Calculated properties

Calculations on the reactant complex of the gas-phase protolysis CuCl + (CH3)3CNH2 → Cu((CH3)3CNH) + HCl (spin singlet) with r2SCAN-D4//ωB97X-D3(BJ) (remark: not checked against measurements) yield an enthalpy at 298 K relative to the separated reactants of -203.2 kJ/mol.
With r2SCAN+rVV10//rev-vdW-DF2, we obtain for CNH2* → CNH* + H* on the Ni/Si-terminated NiSi(010) surface (lattice parameters b < a < c) (remark: not checked against measurements) a reaction energy (each species adsorbed separately) of 0.07 eV.
With RPBE//r2SCAN+rVV10, we obtain for the reaction BuSH → SBu* + H* (by S-H scission, with the H going to the surface's N; BuSH = butanethiol) on clean (100) surface of TiN (A = 1.16 nm² per cell) (remark: r2SCAN+rVV10 missed its lab check on barriers) an activation barrier (from the adsorbed state) of 0.36 eV and a transition-state energy (relative to the separated reactants) of 0.54 eV.
Calculations on the gas-phase reaction CoCp(cod) + NH3 → Co(NH2)(cod) + CpH (cod: 1,5-cyclooctadiene) with ωB97M-V//PBE0-D3(BJ) (remark: not checked against measurements; unsure, as CCSD(T) disagrees; a ground state's spin is unsure) yield a reaction enthalpy at 298 K of 161.1 kJ/mol, a Gibbs energy of reaction at 298 K and 1 bar of 141 kJ/mol, a Gibbs energy of reaction at 500 K and 1 bar of 127 kJ/mol and a Gibbs energy of reaction at 700 K and 1 bar of 114 kJ/mol.
With optB88-vdW//rev-vdW-DF2, we obtain for CHNH(a) → CNH(a) + H(a) on Ti5Si3(0001)-Si/Ti (remark: not checked against measurements; the program warned about an electronic state) a reaction energy (each species adsorbed separately) of -0.59 eV.
With r2SCAN, we obtain for a freestanding NW (wire axis ∥ [110], D = 0.81 nm) of ZrN [Fm-3m, no. 225] (periodic Zr7N7 cell of 14 atoms, current parallel to the wire, at 300 K) (remark: not checked against measurements; magnetic here, unlike the bulk, perhaps spuriously; a lower magnetic state may have been missed) a ballistic conductance (Fermi level shifted by -0.2 eV) of 1.71 G₀, a ballistic conductance (Fermi level shifted by -0.1 eV) of 1.65 G₀, a ballistic conductance (Fermi level shifted by +0.1 eV) of 1.50 G₀ and a ballistic conductance (Fermi level shifted by +0.2 eV) of 1.77 G₀.
Calculations on a vacancy of Si next to interstitial H in α-quartz SiO2 [P3221] (charge -1, C1 symmetry, local vibrational mode: the 3rd highest of 3, mainly a stretch of O-O, in a phonon gap) with r2SCAN (remark: its lab check passed, but had no case like this; may depend on the cell's size and k-points) yield an isotope shift of the harmonic wavenumber (¹⁸O in place of ¹⁶O at the defect's O) of -21.2 cm-1 and an isotope shift of the harmonic wavenumber (¹⁸O in place of ¹⁶O at an O 1.49 Å from the defect's O) of -23.0 cm-1.
Calculations on a single Co adatom at an A step (with a square microfacet) of Al(111) with transition-state theory on r2SCAN+rVV10 (remark: this method missed its lab check on barriers; the adatom is metastable, as it's lower once it enters or rearranges the surface; only a scale, as the barrier is under 3 kT) yield a rate per path of hopping on the terrace (250 °C) of 1.8e+11 s⁻¹ and a rate per path of hopping on the terrace (400 °C) of 3.4e+11 s⁻¹.
Calculations on a Zn atom (bonded to 5 O; to 4 O without the defect; 3.18 Å from the defect) at interstitial H (charge +1; as a hydroxyl; nearest metals Zn at 2.2 Å, In at 2.6 Å, Ga at 2.7 Å, In at 2.8 Å and Ga at 2.9 Å) in a-InGaZnO4 with r2SCAN (remark: such values missed their lab check; a learned potential made the glass) yield a quadrupole coupling C_Q of ⁶⁷Zn of -29.1 MHz and a field-gradient asymmetry η of 0.08.
With LC-ωPBE-D3(BJ)/SMD//B3LYP-D4, we obtain for the aqueous cleavage of the In-O bond of In(OH)2(H2O)-OSn(OH)3 (a cluster model of an oxide of In, Ga, Zn or Sn, such as IGZO or ITO) by H2O2 (keeping its O-O bond) (explicit solvation by 3 further H2O, 1 mol dm⁻³ etchant, mechanism in which the metal first coordinates the new ligand) (remark: this method missed its lab check; the change with temperature is unreliable; the metal has fewer neighbors than in many solids, so may react far more easily than its film; the metal may hold too few waters; ωB97M-V's barriers on metals are below measured ones; forms with a further bridge, which can be much lower, were left out) a log10 of the Eyring rate per bond in s⁻¹ (80 °C, 1 mol/L of etchant) of 6.8.
Calculations on Mg-substituted wurtzite ZnO (16.7% cation-site substitution) (zero pressure, one Zn40Mg8O48 SQS) with PBEsol (remark: the same calculation in r2SCAN+rVV10 missed its lab check) yield an optical permittivity perpendicular to c of 4.55 and an optical permittivity along c of 4.65.
With r2SCAN, we obtain for an O atom (bonded to 3 In and 1 Zn; 3.91 Å from the defect) at interstitial H (charge -1; as a hydroxyl; nearest metals In at 2.6 Å, In at 2.7 Å, In at 2.7 Å, Zn at 2.9 Å and Zn at 3.1 Å) in amorphous In-Zn oxide (In:Zn = 1:1) (remark: such values missed their lab check; a learned potential made the glass; metals trap two of the electrons, and in HSE06 such forms are almost never as stable as charge +1; includes a lasting rearrangement of the glass) a quadrupole coupling C_Q of ¹⁷O of -1.64 MHz and a field-gradient asymmetry η of 0.89.
With r2SCAN ΔSCF on r2SCAN+rVV10 geometries, we obtain for a surface O atom (bonded to H and 2 Al; donating an H bond to O; 2.5 Å below the adsorbate-free surface's top heavy atom) beside intact adsorbed SiCl4 on amorphous Al2O3 with a surface OH density of 7.2 nm⁻² (0.90 nm⁻² coverage) (remark: its lab check passed, but had no case like this; one small patch, and a learned potential made the glass; the surface is metastable, as it has a lower form; a bond of the surface opens) a core-level O 1s binding energy (from the vacuum level of the adsorbate-free surface, calibrated to one measured line) of 538.12 eV, a core-level O 1s binding-energy shift (relative to the substrate's own line) of 2.09 eV, an initial-state part of the O 1s shift (relative to the substrate's own line) of 1.50 eV and a final-state (screening) part of the O 1s shift (relative to the substrate's own line) of 0.59 eV.
Calculations on the etch step CCl4(g) → CCl3 (on 2 Re) + Cl (on 3 Re), where the CCl3 is held only through its Cl, with no bond from its C to the surface (CCl4 breaking its C-Cl bond) on uncovered Re(0001) surface (surface area of 1.05 nm² per cell) with r2SCAN+rVV10 (remark: not checked against measurements) yield an adsorption energy before reaction (negative if bound) of -1.54 eV.
With PBE0-D3(BJ)//ωB97X-D3(BJ), we obtain for the gas-phase dissociation GeH2(tBu) → GeH2 + tBu (remark: not checked against measurements) a bond dissociation energy at 0 K of 1.79 eV.
Calculations on the reaction SbH3(g) → SbH2* + H* (dissociative adsorption; SbH2 goes to the Si atom and H to the Ge atom) at the two atoms of one dimer (bare Si and bare Ge) on adsorbate-free Si(001)-(2×1) (A = 2.36 nm² per surface cell) with r2SCAN+rVV10 yield a Sb-Si distance at the transition state (a bond that the reaction forms) of 2.59 Å, a H-Ge distance at the transition state (a bond that the reaction forms) of 2.14 Å, a Sb-H distance at the transition state (a bond that the reaction breaks) of 1.84 Å and a lower bound on the transition state's imaginary frequency of 768 cm-1.
With transition-state theory on rev-vdW-DF2//r2SCAN+rVV10, we obtain for the reaction Hf(OiPr)4 → Hf(OiPr)3* + OiPr* (Hf(OiPr)4 = tetraisopropoxohafnium) on OH-terminated amorphous Ta2O5 (4.7 OH nm⁻²) (supercell area 1.27 nm², p_gas = 10 Pa) (remark: this method missed its lab check on sticking probabilities; crowded by its periodic images; one patch of a glass that a learned potential made; the adsorbed molecule has a nearly broken bond; the saddle may be that of another motion; the slab has a lower form; with estimated vibrations) a log10 of the rate constant of the reaction from the adsorbed state in s⁻¹ (250 °C) of 7.8.
Calculations on the gas-phase dissociative ionization e⁻ + MoCp(CO)2(NO) → Mo(CO)2(NO)⁺ + Cp + 2 e⁻ with r2SCAN-D4//ωB97X-D3(BJ) (remark: not checked against measurements) yield a thermochemical threshold energy at 0 K of 11.71 eV.
Calculations on near-interfacial V_O in model 2 of an amorphous SiO2/InGaZnO4 bilayer, both layers amorphous (distance to interface 1 = 1.2 Å, in a-InGaZnO4, nearest neighbors 1 × In, 2 × Zn) with TASK (remark: one site in one model; the glass itself may hold the carrier; the defect moves or rebonds away from this site; a nearby site is lower; not converged with the cell's size; a lower structure may be missing; the same calculation in HSE06 missed its lab check) yield a transition level above valence band of amorphous InGaZnO4 (+2/0) of 2.16 eV.
With a collision-limit estimate on CCSD(T)//PBE0-D3(BJ), we obtain for the gas-phase reaction HfCpMe3 → HfCpMe2 + Me (remark: not checked against measurements) a log10 of an upper bound on the high-pressure rate constant in s⁻¹ (200 °C) of -16.6, a log10 of an upper bound on the high-pressure rate constant in s⁻¹ (300 °C) of -10.4 and a log10 of an upper bound on the high-pressure rate constant in s⁻¹ (400 °C) of -6.1.
With RPBE//rev-vdW-DF2, we obtain for O transfer to the surface (MoOCl4* → MoCl4* + O*) on the Si-terminated (112) slab of tetragonal MoSi2 with a preadsorbed Mo layer of 19.4 atoms nm⁻² (in-plane cell area 1.24 nm²) (remark: the surface itself rearranges; the layer rearranges into a lower form than its reference; an adsorbed state may be short-lived; it may split as it lands; the barrier may be far too high, as the path may not begin at the reactant's lowest pose; only an estimate, as no saddle converged) an activation barrier from the adsorbed reactant of 0.26 eV.
Calculations on the reaction MoO2Cl2(g) + 3/2 HCHO(g) → Mo(s) + 3/2 CO2(g) + 2 HCl(g) + 1/2 H2O(g) with ωB97M(2) with measured sublimation enthalpies (remark: the same calculation in ωB97M-V missed its lab check) yield a reaction enthalpy at 298 K of -0.87 eV.
Calculations on an O vacancy in amorphous In-Ga-Zn oxide (In:Ga:Zn = 3:1:2) (Fermi level at the conduction band minimum, against ½O2) with r2SCAN (remark: a learned potential made the glass; not checked against measurements) yield a standard deviation over samples of the lowest formation energy plus long-range migration barrier (charge +2) of 0.23 eV.
With PW6B95-D3(BJ)//ωB97X-D3(BJ), we obtain for the gas-phase reaction HfI4 + Si(OH)2(OSiH3)2 → Hf(OSi(OH)(OSiH3)2)I3 + HI (second reactant: a molecular model of a geminal silanol; surface modeled: silica) (remark: not checked against measurements; the saddle lies below the separated products; another of the model's groups binds in the highest saddle, which may lie too low) an activation enthalpy at 298 K (from separated reactants, singlet path) of -30.8 kJ/mol.